DFT results

- Mg2Pd3As2 [C2/m, #12], As_{Mg}^{0}, 28-atom cell: HSE06 hybrid DFT N(E) within ~0.4 eV of E_F 0.296 states/eV per atom
- NbNi2Al [P4/mmm, #123], Au_{Ni}, 25% Au: DFT-LDA N(E) within ~0.4 eV of E_F 0.695 states/eV per atom
- ZrBrClI2 [C2]: DFT-LDA computed E_g 2.18 eV
- Sc3InN2 [P63/mmc]: HSE06 hybrid DFT single-crystal elastic constant C33 268.2 GPa, single-crystal elastic constant C44 87.67 GPa, Poisson's ratio (Voigt–Reuss–Hill average) 0.199
- HfTiV2Ge2 [I4mm, #107], Ta_{V}, 1 in 10: r2SCAN meta-GGA N(E) within ~0.4 eV of E_F 0.546 states/eV per atom
- Ti5Au2Al(100) surface [I4/mmm, #139], 8.0 Å film: HSEsol work function φ 4.09 eV
- LaCu2Ga3 [P6/mmm, #191], v_{Cu}^{0}, 36-atom cell: r2SCAN meta-GGA average displacement of first-nearest-neighbor atoms away from the defect site -0.042 Å, maximum host-atom displacement 0.065 Å
- WPtNi2(100) surface [I-4m2, #119], 5.5 Å film: HSE06 hybrid DFT computed E_g 0.00 eV
- PbFe2HfO6 [Amm2, #38], H_{O} (next to 1 Fe and 1 Hf), 5.56% H: HSE06 hybrid DFT (remark: not the ground state) cell parameter a 6.874 Å, lattice constant b 5.876 Å, cell parameter along the c axis 8.876 Å, average nearest-neighbor distance at the 2-coordinate dopant site 1.949 Å, relative change in volume per atom -0.191 %
- LiSnBr3 [Cmc2_1, #36]: r²SCAN+rVV10 V/N 31.2 Å3/atom
- TiW [I4/mmm, #139]: MVS N(E) within ~0.4 eV of E_F 1.241 states/eV per atom
- InAl2NAs2(010) surface [Cm, #8], 3.7 Å film: GGA-PBEsol E_surf 0.54 J/m2